Computed values

When the reaction SiCl4* → SiCl3* + Cl* on Si-terminated CoSi2(111) precovered with 2.7 Me-amd per nm² (1.49 nm² cell, Me-amd: N,N'-dimethylacetamidinate) is calculated with rev-vdW-DF2 (remark: the layer has a lower arrangement that the search missed; the barrier may be too low, as DFT didn't follow the whole path), the Si-Cl bond length in the transition state (breaking bond) is 2.44 Å, the magnitude of the imaginary vibrational wavenumber at the saddle point, slab kept rigid is 151 cm-1, the net atomic Bader charges summed over the adsorbate in the transition state is -0.79 e and the ZPE correction to the forward barrier is -0.06 eV.